Compound & Symmetry & System & Method & Remark & Result & experiment \\
\hline
SrGa2S4 (strontium gallium sulfide) & Cccm & K replacing Sr (K_Sr), 1 of 4 replaced & DFT-HSE06 & - & theoretical widest gap near the Fermi level 3.722 eV; theoretical gap between filled and empty levels 0.000 eV & undoped SrGa2S4 (orthorhombic, Fddd): band gap = 4.4 eV \\
Ba3FeO4 (barium iron oxide) & R-3c & Ga replacing Fe (Ga_Fe), 1 of 4 replaced & DD-r2SCANH & - & theoretical widest gap near the Fermi level 2.181 eV; theoretical gap between filled and empty levels 0.779 eV; largest spin moment on one atom 3.381 μB & - \\
chalcopyrite-type CuN2P & - & Mo replacing P (Mo_P), 10% Mo doping & HLE17 & - & theoretical widest gap near the Fermi level 0.896 eV; theoretical gap between filled and empty levels 0.896 eV & - \\
B3 MgS & - & - & DFT-HSE06 & - & theoretical widest gap near the Fermi level 4.564 eV; theoretical gap between filled and empty levels 4.564 eV & - \\
Cu2MnSiSe4 & I-42m & neutral Li interstitial, 32-atom cell & DFT-HSE06 & doubtful: the moment doesn't fit the electron count, so bands are partly filled on this k-mesh & theoretical widest gap near the Fermi level 1.462 eV; theoretical gap between filled and empty levels 0.000 eV; net spin moment of the cell 19.25 μB; largest spin moment on one atom 4.432 μB & - \\
orthorhombic Ba2SiO4 & Pnma & - & BEEF-vdW & - & theoretical widest gap near the Fermi level 4.922 eV; theoretical gap between filled and empty levels 4.922 eV & - \\
beta′-MoO3 & - & - & SCAN & - & theoretical widest gap near the Fermi level 1.905 eV; theoretical gap between filled and empty levels 1.905 eV & MoO3 (Pnma): optical gap = 3.05 eV \\
intermetallic Na2AuBi & Cmcm & Sn replacing Bi (Sn_Bi), 1 of 8 replaced & DFT-HSE06 & - & theoretical widest gap near the Fermi level 0.232 eV; theoretical gap between filled and empty levels 0.000 eV & - \\
Y2MnS4 (yttrium manganese sulfide) & I4_1/amd & Zr replacing Y (Zr_Y), 1 of 8 replaced & DFT-HSE06 & doubtful: the moment doesn't fit the electron count, so bands are partly filled on this k-mesh & theoretical widest gap near the Fermi level 1.762 eV; theoretical gap between filled and empty levels 0.000 eV; net spin moment of the cell 19.5 μB; largest spin moment on one atom 4.497 μB & - \\
FSe2 & P1 & Cl replacing Se (Cl_Se) (site 4 of 4), 4.17% Cl doping & HSE06+D3(BJ) & - & theoretical widest gap near the Fermi level 1.001 eV; theoretical gap between filled and empty levels 0.891 eV; net spin moment of the cell 1 μB; largest spin moment on one atom 0.427 μB & - \\
Ag2MnSnS4 & I-4 & Sb substituting for Sn, 1 in 4 & DFT-HSE06 & - & theoretical widest gap near the Fermi level 0.479 eV; theoretical gap between filled and empty levels 0.399 eV; net spin moment of the cell 1 μB; largest spin moment on one atom 4.426 μB & undoped Ag2MnSnS4 (monoclinic): band gap = 2.0 eV \\
B2Ga2P3Sb & P1 & Se replacing P (Se_P) (site 2 of 6), 1 of 12 replaced & MGGAC & - & theoretical widest gap near the Fermi level 0.993 eV; theoretical gap between filled and empty levels 0.000 eV & - \\
Ge2Si4Sn & Imm2 & neutral Ge on the Sn site (Ge_Sn) (next to 2 Ge and 2 Si), 28 atoms/cell & HISS & - & theoretical widest gap near the Fermi level 1.003 eV; theoretical gap between filled and empty levels 1.003 eV & - \\
Mg2O4Si & Fd-3m & As replacing Si (As_Si), 1 of 8 replaced & CAM-B3LYP & doubtful & theoretical widest gap near the Fermi level 4.670 eV & undoped Mg2O4Si (forsterite, Pnma): band gap = 7.8 eV \\
NaBa2Ni3O6 & Fmmm & neutral Na interstitial, 24-atom cell & SCAN & - & theoretical widest gap near the Fermi level 1.040 eV; theoretical gap between filled and empty levels 0.225 eV & - \\
Cu2ZnSnS4 & Pmn21 & - & PBE0 & doubtful & theoretical widest gap near the Fermi level 1.904 eV & - \\